DFT results

compound  space group  functional  remark  result
ZnTlAsO4  #4  r²SCAN  signs depend on the cell's orientation  ionic contribution to the electro-optic coefficient r22 -1.69 pm/V; ionic contribution to the electro-optic coefficient r43 1.15 pm/V; ionic contribution to the electro-optic coefficient r32 0.77 pm/V; ionic contribution to the electro-optic coefficient r52 -0.70 pm/V; ionic contribution to the electro-optic coefficient r41 0.63 pm/V; ionic contribution to the electro-optic coefficient r61 0.39 pm/V
WMo2S6  P-6m2  r2SCAN and r2SCAN+rVV10  signs depend on the cell's orientation  ionic contribution to the electro-optic coefficient r22 -0.05 pm/V
BeS  #160  r²SCAN  signs depend on the cell's orientation  ionic contribution to the electro-optic coefficient r33 0.84 pm/V; ionic contribution to the electro-optic coefficient r22 0.46 pm/V; ionic contribution to the electro-optic coefficient r13 -0.40 pm/V; ionic contribution to the electro-optic coefficient r51 -0.40 pm/V
Ti3GeO8  #21  r²SCAN  signs depend on the cell's orientation  ionic contribution to the electro-optic coefficient r63 -5.62 pm/V; ionic contribution to the electro-optic coefficient r41 -4.34 pm/V; ionic contribution to the electro-optic coefficient r52 -2.58 pm/V
ThNa2F6  #150  r²SCAN  signs depend on the cell's orientation  ionic contribution to the electro-optic coefficient r11 0.54 pm/V; ionic contribution to the electro-optic coefficient r41 0.15 pm/V
Ge3N4  #220  r²SCAN  signs depend on the cell's orientation  ionic contribution to the electro-optic coefficient r41 -0.06 pm/V
LaYO2(CN2)  P3m1  r²SCAN  signs depend on the cell's orientation  ionic contribution to the electro-optic coefficient r22 0.63 pm/V; ionic contribution to the electro-optic coefficient r51 -0.99 pm/V; ionic contribution to the electro-optic coefficient r13 0.22 pm/V; ionic contribution to the electro-optic coefficient r33 -0.21 pm/V
BiYO2S  #156  r²SCAN  signs depend on the cell's orientation  ionic contribution to the electro-optic coefficient r13 -6.61 pm/V; ionic contribution to the electro-optic coefficient r51 -4.59 pm/V; ionic contribution to the electro-optic coefficient r22 -0.77 pm/V; ionic contribution to the electro-optic coefficient r33 -2.36 pm/V
Zr2Pt2AlSb  I-42d  r²SCAN  signs depend on the cell's orientation  ionic contribution to the electro-optic coefficient r41 0.42 pm/V; ionic contribution to the electro-optic coefficient r63 0.50 pm/V
Ag2CaF8  #97  r²SCAN  signs depend on the cell's orientation  ionic contribution to the electro-optic coefficient r41 -0.81 pm/V
CaB5O7F3  #36  r²SCAN  signs depend on the cell's orientation  ionic contribution to the electro-optic coefficient r51 0.68 pm/V; ionic contribution to the electro-optic coefficient r13 0.46 pm/V; ionic contribution to the electro-optic coefficient r33 -0.14 pm/V; ionic contribution to the electro-optic coefficient r42 -0.05 pm/V; ionic contribution to the electro-optic coefficient r23 0.23 pm/V
As2O5  P41212  r²SCAN  signs depend on the cell's orientation  ionic contribution to the electro-optic coefficient r41 0.42 pm/V
Tl3AsS3  R3m  r2SCAN and r2SCAN+rVV10  signs depend on the cell's orientation  ionic contribution to the electro-optic coefficient r51 2.53 pm/V; ionic contribution to the electro-optic coefficient r13 0.91 pm/V; ionic contribution to the electro-optic coefficient r33 2.39 pm/V; ionic contribution to the electro-optic coefficient r22 -0.95 pm/V
FeSi4P4  P1  r²SCAN  signs depend on the cell's orientation  ionic contribution to the electro-optic coefficient r22 0.23 pm/V; ionic contribution to the electro-optic coefficient r11 0.18 pm/V; ionic contribution to the electro-optic coefficient r12 0.32 pm/V; ionic contribution to the electro-optic coefficient r32 0.35 pm/V; ionic contribution to the electro-optic coefficient r33 0.12 pm/V; ionic contribution to the electro-optic coefficient r23 0.07 pm/V
Na3Ca3InP4  P63mc  r²SCAN  signs depend on the cell's orientation  ionic contribution to the electro-optic coefficient r13 1.90 pm/V; ionic contribution to the electro-optic coefficient r51 1.06 pm/V; ionic contribution to the electro-optic coefficient r33 -0.57 pm/V
C24H20BRb  #121  r2SCAN and r2SCAN+rVV10  signs depend on the cell's orientation  ionic contribution to the electro-optic coefficient r41 -0.15 pm/V; ionic contribution to the electro-optic coefficient r63 -0.04 pm/V
Cu4TiTe4  I-42m  r²SCAN  signs depend on the cell's orientation  ionic contribution to the electro-optic coefficient r63 -0.54 pm/V; ionic contribution to the electro-optic coefficient r41 -0.82 pm/V
Zn4P6N12Se  #217  r²SCAN  signs depend on the cell's orientation  ionic contribution to the electro-optic coefficient r41 -0.13 pm/V
CsC4O3SF9  #4  r2SCAN and r2SCAN+rVV10  signs depend on the cell's orientation  ionic contribution to the electro-optic coefficient r32 -0.17 pm/V; ionic contribution to the electro-optic coefficient r43 -0.01 pm/V; ionic contribution to the electro-optic coefficient r63 -0.15 pm/V; ionic contribution to the electro-optic coefficient r41 0.14 pm/V; ionic contribution to the electro-optic coefficient r61 -0.09 pm/V; ionic contribution to the electro-optic coefficient r12 0.05 pm/V
AsOF  #4  r2SCAN and r2SCAN+rVV10  signs depend on the cell's orientation  ionic contribution to the electro-optic coefficient r52 1.13 pm/V; ionic contribution to the electro-optic coefficient r63 1.01 pm/V; ionic contribution to the electro-optic coefficient r12 1.01 pm/V; ionic contribution to the electro-optic coefficient r43 -0.87 pm/V; ionic contribution to the electro-optic coefficient r41 0.74 pm/V; ionic contribution to the electro-optic coefficient r22 -0.53 pm/V
GaInZnSe4  #82  r2SCAN and r2SCAN+rVV10  signs depend on the cell's orientation  ionic contribution to the electro-optic coefficient r63 -0.85 pm/V; ionic contribution to the electro-optic coefficient r41 -0.05 pm/V; ionic contribution to the electro-optic coefficient r51 0.11 pm/V; ionic contribution to the electro-optic coefficient r13 -0.02 pm/V
Mo2Se3S  #156  r2SCAN and r2SCAN+rVV10  signs depend on the cell's orientation  ionic contribution to the electro-optic coefficient r33 0.24 pm/V; ionic contribution to the electro-optic coefficient r22 0.00 pm/V; ionic contribution to the electro-optic coefficient r51 0.02 pm/V; ionic contribution to the electro-optic coefficient r13 0.03 pm/V
SrBi2Nb2O9  Cmc21  r²SCAN  signs depend on the cell's orientation  ionic contribution to the electro-optic coefficient r33 20.2 pm/V; ionic contribution to the electro-optic coefficient r23 15.2 pm/V; ionic contribution to the electro-optic coefficient r42 14.8 pm/V; ionic contribution to the electro-optic coefficient r51 12.7 pm/V; ionic contribution to the electro-optic coefficient r13 4.95 pm/V
Zn4SeS3  #160  r²SCAN  signs depend on the cell's orientation  ionic contribution to the electro-optic coefficient r33 -0.43 pm/V; ionic contribution to the electro-optic coefficient r22 -0.34 pm/V; ionic contribution to the electro-optic coefficient r51 0.24 pm/V; ionic contribution to the electro-optic coefficient r13 0.24 pm/V